First-principles data

## Ti₅CuSb₃ in P6₃/mcm
DFT (r2SCAN) results
near-Fermi-level density of states (DOS, window half-width ≈ 0.4 eV): 0.675 states/eV per atom